Simulation summary

compound	symmetry	case	expt.	theory	result
NiPtPd8Bi2	C2/m, monoclinic	4.5 GPa	-	GGA-PBEsol	lowest optical phonon at the zone centre (negative if imaginary) 75.81 cm⁻¹
ScAsS2	P1	-	-	PET-MAD-S 1.6 (machine-learned potential)	lowest optical phonon at the zone centre (negative if imaginary) 69.73 cm⁻¹
ordered GeS0.5Se1.5	P-1, triclinic	with the lattice vectors of Hf2SSe3	-	r2SCAN+rVV10	lowest optical phonon at the zone centre (negative if imaginary) 57.84 cm⁻¹
c-BP	-	uniaxially strained by -2% along [110]	unstrained BP (zinc-blende, F-43m): electronic permittivity 8.2; unstrained BP (zincblende, F-43m): refractive index 3.1 (300 K)	r2SCAN+D3(BJ)-ATM	lowest optical phonon at the zone centre (negative if imaginary) 828.0 cm⁻¹; mean electronic relative permittivity 8.742; long-wavelength refractive index (mean over directions) 2.957
CoMn2Ni	P4/mmm, tetragonal	with the lattice vectors of CoPt2Ni	-	HSE	lowest optical phonon at the zone centre (negative if imaginary) 167.8 cm⁻¹
HfRhNiZn	I-4m2, tetragonal	-	-	HSE	lowest optical phonon at the zone centre (negative if imaginary) 133.7 cm⁻¹
LiNbSeO6	R3, rhombohedral	-	-	PET-OMat-S (machine-learned potential)	lowest optical phonon at the zone centre (negative if imaginary) 160.9 cm⁻¹; mean lattice thermal conductivity at 300 K 6.718 W/(m K); lattice thermal conductivity across the c axis at 300 K 6.669 W/(m K); lattice thermal conductivity along the c axis at 300 K 6.815 W/(m K); mean lattice thermal conductivity at 300 K with a single isotope of each element 6.745 W/(m K)
cubic ZrPt3	-	+1.5% (001) biaxial strain	-	GGA-PBEsol	lowest optical phonon at the zone centre (negative if imaginary) 105.3 cm⁻¹
Ti3Mo5	Im-3m, cubic	-	-	GGA-PBEsol	lowest optical phonon at the zone centre (negative if imaginary) 164.5 cm⁻¹; electron-phonon coupling constant λ 0.952; electrons' mean free path at 300 K 3.376 nm
antiperovskite Ca3SnO	Pm-3m	-	-	GGA-PBEsol	lowest optical phonon at the zone centre (negative if imaginary) 120.5 cm⁻¹
MnPd2Pb	Fm-3m, cubic	under biaxial strain of +2.4% in the (001) plane, other dimensions fixed	-	HSE	lowest optical phonon at the zone centre (negative if imaginary) 71.95 cm⁻¹
SrZn2SiAs	I4mm, tetragonal	-	-	HSE	lowest optical phonon at the zone centre (negative if imaginary) 39.46 cm⁻¹
K2MgZnAs2	P-4m2, tetragonal	-	-	PET-OMAD-S (machine-learned potential)	lowest optical phonon at the zone centre (negative if imaginary) 92.87 cm⁻¹; mean lattice thermal conductivity at 300 K 2.127 W/(m K); lattice thermal conductivity across the c axis at 300 K 2.709 W/(m K); lattice thermal conductivity along the c axis at 300 K 0.964 W/(m K); mean lattice thermal conductivity at 300 K with a single isotope of each element 2.147 W/(m K)
HgBi2F8	C2/m, monoclinic	-	-	SevenNet-l3i5 (machine-learned potential)	lowest optical phonon at the zone centre (negative if imaginary) 63.00 cm⁻¹
SrHfO3	Cmcm, orthorhombic	with the lattice vectors of SrPtO3	-	r²SCAN	lowest optical phonon at the zone centre (negative if imaginary) 55.98 cm⁻¹; mean electronic relative permittivity 4.146; long-wavelength refractive index (mean over directions) 2.036
LiIrSe2	R-3m	+1.5% biaxial strain in the (11-20) plane	-	r²SCAN	lowest optical phonon at the zone centre (negative if imaginary) 12.81 cm⁻¹
SrNiCu2	R3m, rhombohedral	-	-	PET-OMat-S (machine-learned potential)	lowest optical phonon at the zone centre (negative if imaginary) 66.74 cm⁻¹
YTeBr	Pmmn, orthorhombic	-1% (001) biaxial strain	-	DFT-LDA	lowest optical phonon at the zone centre (negative if imaginary) 49.67 cm⁻¹
Sr2PdCu	R3m	-3% biaxial strain in the (11-20) plane	-	r²SCAN	lowest optical phonon at the zone centre (negative if imaginary) 72.61 cm⁻¹
TaMo2AlB8	P6/mmm, hexagonal	-	-	PET-OMAD-S (machine-learned potential)	lowest optical phonon at the zone centre (negative if imaginary) 89.90 cm⁻¹
ZrNbRu	I4mm, tetragonal	with the lattice vectors of TaNbRu	-	GGA-PBEsol	lowest optical phonon at the zone centre (negative if imaginary) 172.2 cm⁻¹
CsRbHCl	R3m, rhombohedral	+1.6% (0001) biaxial strain	-	r²SCAN	lowest optical phonon at the zone centre (negative if imaginary) 50.03 cm⁻¹
SrAg2PbS4	I-42m, tetragonal	uniaxially strained by -0.75% along [100]	-	r²SCAN	lowest optical phonon at the zone centre (negative if imaginary) 58.98 cm⁻¹
In3GaP3Sb	Pmm2	-	-	PET-OMAD-S (machine-learned potential)	lowest optical phonon at the zone centre (negative if imaginary) 42.27 cm⁻¹; mean lattice thermal conductivity at 300 K 10.76 W/(m K); mean lattice thermal conductivity at 300 K with a single isotope of each element 10.86 W/(m K)